Computed values

Q: What does spin-polarized r2SCAN+rVV10 on geometries relaxed without spin give for a shorted capacitor of tetragonal (P42/nmc) ZrO2 (100) between O-ended IrO2(100) electrodes (8 cation planes thick, clamped to the polar phase's lattice, pseudocubic indices, fourfold axis in the plane along the polar phase's long axis, rutile IrO2 strained to fit the film, single domain) (remark: the same calculation in HSE06 missed its lab check)?
A: The electron barrier height averaged over both interfaces is 2.46 eV and the hole barrier height averaged over both interfaces is 2.08 eV.

Q: What does ωB97X-D3(BJ) give for an intermediate of the gas-phase ligand exchange Zr(N(CH3)2)4 + SiH2Cl2 → Zr(N(CH3)2)3Cl + SiH2ClN(CH3)2 (singlet, with both the old and the new bonds)?
A: The ΔS(298 K, 1 bar) relative to separated reactants is -201.6 J/(mol K) and the q_Hirshfeld (first reactant fragment) is 0.19 e.

Task: estimate the DFT-LDA result for a parallel bilayer of CdI2-type ZnCl2 sliding from AbC AbC to AbC BcA stacking (stacking written from the bottom layer up, anion sites capitalized) (remark: not checked against measurements).
Answer: lattice const. (fixed to the 1L value) 3.465 Å, barrier for layer sliding away from the AbC AbC registry 8.57 meV per unit cell, sliding barrier per area out of AbC AbC stacking 0.824 meV/Å², interlayer sliding barrier out of the AbC BcA stacking 8.05 meV per unit cell and interlayer shear strength τs out of AbC AbC stacking 206 MPa

Q: What does G₀W₀@r2SCAN + r2SCAN relaxation energies give for Pd_i in cubic scandium(III) oxide (remark: a lower state may be missing; less sure for a partly filled d or f shell; the host's gap may be too narrow; not converged with the cell's size; not checked against measurements)?
A: The charge-state transition level (+1/0) referenced to the VBM is 3.08 eV.

Task: estimate the hybrid DFT (HSE06) result for Pd_Si in 4H-silicon carbide (P63mc, No. 186) (4H polytype, charge -2, spin 1, on the hexagonal site of Si, about C3v symmetry, nucleus: C with 4 Si at 1.87 to 1.91 Å, 4.8 Å from the atom with the most spin, mean of 3 alike) (remark: the ground state is unsure).
Answer: A(¹³C) principal value (smallest in magnitude) 1.88 MHz, principal ¹³C hyperfine coupling constant of intermediate magnitude 1.97 MHz, principal ¹³C hyperfine coupling constant of largest magnitude 3.52 MHz and core contribution to A_iso(¹³C) -0.38 MHz

Q: What does LAK on r2SCAN geometries give for an O atom (bonded to 2 In and 2 Ga at 1.86 to 2.38 Å) in a-InGaZnO (In:Ga:Zn = 1:3:2) (sample 8, generated by quenching, no defect introduced) (remark: such values missed their lab check; a learned potential made the glass)?
A: The NQCC C_Q for ¹⁷O is 3.54 MHz.

Task: estimate the PBEsol on HSE06 geometries result for N_O–Al_Hf in HfO2 (hafnium dioxide) (Pca21, No. 29) (charge -1, spin 1/2, on the O site with 3 Hf at a mean 2.10 Å, about C1 symmetry, nucleus: O with 3 Hf at 2.02 to 2.10 Å, 2.9 Å from the atom with the most spin) (remark: the electron may be partly the host's own).
Answer: a_iso(¹⁷O) -5.79 MHz, A_dip(¹⁷O) (A∥ = A_iso + 2A_dip) -3.17 MHz and spin density integrated over the atom's Voronoi cell 0.020 electrons

Q: What does DFT (r2SCAN) give for one Ir interstitial in porous carbon-doped oxide (SiCOH) with a methyl-to-Si ratio of 2/3 (defect charge +1, energetically preferred site of each cell, arithmetic mean over cells) (remark: this method missed its lab check; the glass is a bond-switching model)?
A: The nearest-neighbour distance from Ir is 1.55 Å.

Q: What does HSE06 ΔSCF on r2SCAN geometries give for a Ga atom (neighbours O at 1.82, 1.86, 1.87 and 1.91 Å; nearest metal In at 3.16 Å; 2.28 Å from the defect) at an O vacancy (charge +2; the missing O was bonded to 2 Ga and 1 Zn; nearest metals Zn at 2.0 Å, Ga at 2.3 Å, Ga at 2.6 Å, In at 3.0 Å and Ga at 3.7 Å) in amorphous In-Ga-Zn oxide (In:Ga:Zn = 1:4:1) (remark: not checked against measurements; a learned potential made the glass; includes a lasting rearrangement of the glass; without the cell's charged background, about 0.2 eV higher per unit of positive charge)?
A: The Ga 2p core-level binding energy shift relative to the Ga average in the defect-free film is -0.33 eV.

Q: What does DFT-LDA give for Sc/V co-substituted Pca2₁ Hf0.5Zr0.5O2 (Sc on 9.38% of cation sites, V on 9.38% of cation sites) (zero external stress, one Hf13Zr13Sc3V3O64 SQS supercell, one domain, index 1 for the long axis and 3 for the polar axis, pointing along P relative to fluorite) (remark: not checked against measurements)?
A: The piezoelectric stress coefficient e31 is -1.57 C/m², the piezoelectric stress coefficient e32 is -1.43 C/m², the piezoelectric stress coefficient e15 is -0.70 C/m² and the piezoelectric stress coefficient e24 is 0.70 C/m².

Task: estimate the TASK on r2SCAN geometries result for AlSb:Zn (F-43m, [Zn] = 1.1×10²¹ cm⁻³, 6.25% of the Al sublattice) (neutral dopants in a periodic supercell, lattice constants fixed at the undoped r2SCAN+rVV10 values, without SOC) (remark: not checked against measurements).
Answer: Fermi level position below the valence band maximum 0.263 eV and EC − EF 2.286 eV

Task: estimate the harmonic transition-state theory on optB88-vdW//rev-vdW-DF2 result for the reaction NH3* → NH2* + H* on Ir(111) precovered with 1.9 CH2CHCH2 per nm² (1.03 nm² cell) (remark: the same calculation in rev-vdW-DF2 missed its lab check on clean surfaces' barriers; any barrier to entering the layer is left out).
Answer: log10 of the reactive sticking coefficient at 300 °C, neglecting site blocking by the layer -4.1

Task: estimate the RPBE at r2SCAN's lattice result for O on N's site in wurtzite AlN (P63mc) (charge -1, Cs symmetry, atom: the defect's O, with 3 Al as neighbours).
Answer: Einstein wavenumber ν̃_E in the stiffest direction with the remaining atoms held fixed 684 cm-1

Task: estimate the ωB97X-D3(BJ) result for the transition state for the gas-phase protolysis reaction SiH2I2 + CH3C(O)OH → SiH2IOC(CH3)(O) + HI (singlet-state reaction).
Answer: r_Si–I (breaking bond) 2.64 Å, Mayer bond order of the breaking Si–I bond 0.81, r_H–O (breaking bond) 1.00 Å, Mayer bond order of the breaking H–O bond 0.83, forming Si–O bond length 1.86 Å and Mayer bond order between the bond-forming Si and O atoms 0.65

Task: estimate the DFT-LDA result for antipolar Pbca-Hf0.5Zr0.5O2 with 6.25% of the host cations replaced by magnesium and 12.5% by tantalum (unstressed, disorder represented by a single Hf13Zr13Ta4Mg2O64 quasirandom cell) (remark: not checked against measurements).
Answer: calculated electronic band gap (counting any defect levels) 3.25 eV

Task: estimate the binary-encounter-Bethe (BEB) theory on G0W0 levels//ωB97X-D3(BJ) result for gaseous Ti(OH) (name: hydroxotitanium) (remark: not checked against measurements; a ground state's spin is unsure).
Answer: kiz (Maxwellian, Te = 2 eV) 1.3e-15 m³/s, kiz (Maxwellian, Te = 3 eV) 5.7e-15 m³/s, kiz (Maxwellian, Te = 5 eV) 2.2e-14 m³/s and kiz (Maxwellian, Te = 10 eV) 7.3e-14 m³/s

Q: What does PBE0-D3(BJ) on r2SCAN+rVV10 geometries give for the reaction Si-N + H2 → Si-H + H-N of one molecule with one Si-N bond in a-SiCN:H (21 at.% H, Si46N32C26H28) (one representative scissile bond of 1.74 Å making angles of 90° and 129° at N, first shells: 2 N and 2 C around the attacked Si, 3 Si around the leaving N) (remark: the same calculation in r2SCAN+rVV10 missed its lab check on reaction energies; the glass is a bond-switching model; other bonds change too; this glass's gap and easiest reactions may be those of defects; the attacked bond doesn't fully break)?
A: The energy of reaction from the separated gas molecule and glass, negative when energetically favored is 1.35 eV.

Task: estimate the DFT (r2SCAN) result for an H atom (neighbours Ga at 1.53 Å (which has 3 O), Zn at 2.17 Å (5 O); nearest O at 2.43 and 2.62 Å) at interstitial H (charge -1; as H on metal; nearest metals Ga at 1.5 Å, Zn at 2.2 Å, Ga at 2.7 Å, Ga at 3.0 Å and Ga at 3.3 Å) in amorphous oxide of Ga and Zn in the atomic ratio 5:1 (remark: such values missed their lab check, which had only other elements; a learned potential made the glass; usually not the lowest form at this charge; includes a lasting rearrangement of the glass).
Answer: quadrupolar coupling C_Q(²H) 0.086 MHz and asymmetry parameter of the nuclear quadrupole interaction 0.10

Q: What does rev-vdW-DF2 with spin-orbit coupling give for the AbA–BcB stacking of bilayer WSSe with its S-W-Se sheets in S-to-S contact (2 GPa out-of-plane compression, bottom-to-top site notation, anions capitalized) (remark: not checked against measurements)?
A: The energy difference between the two topmost valence bands at K is 113 meV and the mean on-site electrostatic potential of the top layer with respect to that of the bottom layer is -102.2 mV.

Task: estimate the ωB97M-V/SMD//B3LYP-D4 with no outer waters result for the aqueous conversion of [Ga(C2H3O2)3(H2O)3] (octahedral, singlet, ligand bound by 3 carboxyl O) to [Ga(C2H3O2)3(H2O)] (octahedral, singlet, ligand bound by 5 carboxyl O) (balanced by liquid water; ligand, in any protonation state: acetate) (remark: not checked against measurements).
Answer: standard Gibbs free energy change at 25 °C -2.8 kJ/mol

Task: estimate the RPBE result for Mn_Co substitutional defect at the coincidence-site interface of B20-type CoSi(001) and Ti-terminated TiN(111) (one impurity atom per 1.15 nm², near-coincidence match of 6:15 surface cells, in-plane rotation 0°, misfit accommodated by straining TiN 1.5% and -2.4%) (remark: the same calculation in r2SCAN missed its lab check; an idealized interface, with no sites tried inside the TiN; the interface was relaxed in a higher electronic state; the conductor would break within itself first).
Answer: change in Griffith work of interfacial separation per solute atom (Rice-Wang, negative if embrittling), solute on the TiN fracture surface 1.79 eV

Q: What does CCSD(T)//ωB97X-D3(BJ) give for the protonolysis reaction Hf(NH2)3I(g) + NH3(g) → Hf(NH2)4(g) + HI(g) (remark: the same calculation in ωB97M-V missed its lab check on transition metals' reaction enthalpies)?
A: The H(products) − H(reactants) at 298 K is 99.2 kJ/mol.

Q: What does DFT (r2SCAN) give for Mo at the coincidence-lattice interface between Ir(111) and Si-terminated 3C-SiC(111) (one impurity atom per 0.77 nm², near-coincidence match of 4:3 surface cells, in-plane rotation 30°, misfit accommodated by straining SiC 1.9% and 1.9%) (remark: this method missed its lab check; an idealized interface, with no sites tried inside the SiC; the conductor would break within itself first)?
A: The Rice-Wang change in work of separation per solute atom, solute on the Ir fracture surface (negative if embrittling) is -0.30 eV and the change in work of separation per unit area (solute on the Ir fracture surface) is -0.06 J m-2.

Q: What does hybrid DFT (HSE06) give for Se-decorated O vacancy near the interface of amorphous SiO2 on amorphous InGaZnO4 (d_int = 1.3 Å (in a-InGaZnO4, from interface #1)) (remark: one site in one model; the passivant doesn't stay bonded at the defect)?
A: The net spin moment, q = +5 is 1 μ_B, the closest-neighbor bond length of the Se atom, to O, charge state +5 is 1.689 Å, the partial charge of the selenium atom from intrinsic atomic orbitals, charge state +5 is 1.30 e and the largest atomic Hirshfeld spin population, on Se, charge state +5 is 0.55 μ_B.